DFT results

We ran rev-vdW-DF2//r²SCAN+rVV10 on the reaction O-H* + SiH3Me → O-SiH2Me* + H2 (SiH3Me = methylsilane) on OH-terminated amorphous SiO2 (4.1 OH nm⁻²) (1.45 nm² of surface per supercell) (remark: not checked against measurements; one patch of a glass that a learned potential made; the slab has a lower form) and found that its final-state energy with products adsorbed, relative to reactants at infinite separation is -1.12 eV, its reaction energy between isolated reactants and isolated products is -1.08 eV and its desorption energy E_des of the gas-phase product is 0.05 eV.
When the reaction Ru(EtCp)(dmpd)* → Ru(EtCp)* + dmpd* on Ru(0001) precovered with 0.6 (EtCp) per nm² (1.59 nm² cell, dmpd: 2,4-dimethylpentadienyl) is calculated with optB88-vdW//rev-vdW-DF2 (remark: the same calculation in rev-vdW-DF2 missed its lab check on clean surfaces' barriers; only an estimate, as no saddle converged), the ETS − EIS, with the adsorbed reactant as initial state is 0.86 eV.
We ran r2SCAN on a Zn atom (neighbours O at 1.93, 1.95, 1.99 and 2.12 Å; nearest metal Ga at 3.22 Å) in amorphous InGaZnO4 (cooled at 270 K/ps) (defect-free, quenched sample 7) (remark: not checked against measurements; a learned potential made the glass) and found that its Zn 1s XPS binding energy shift (initial-state approximation) referenced to the mean of all Zn sites in the defect-free film is -0.34 eV.
We ran r²SCAN+rVV10 on a freestanding HfO2 membrane with (111) faces and 5 cation layers, derived from the polar oIII polymorph (Pca2_1) (c as polar axis, positive polar surface decorated with Cl⁻ and negative one with H⁺, areal density 1 per 45 Å² each) (remark: not checked against measurements) and found that its average metal–oxygen bond distance for O bonded to 2 cations at the negatively poled surface is 2.00 Å, its mean QTAIM charge of O coordinated by 2 cations at the negative-polarization surface is -1.28 e, its average metal–oxygen bond distance for O bonded to 3 cations at the negatively poled surface is 2.14 Å, its mean QTAIM charge of O coordinated by 3 cations at the negative-polarization surface is -1.33 e, its average metal–oxygen bond distance for O bonded to 4 cations at the negatively poled surface is 2.17 Å and its mean QTAIM charge of O coordinated by 4 cations at the negative-polarization surface is -1.33 e.